First-principles data

* wurtzite-stannite ZnAg2SiS4, Li_Zn, optimal growth conditions for forming the defect: r2SCAN with HSE06 band edges (remark: further charges may be stable) formation energy with Fermi level in mid gap -0.34 eV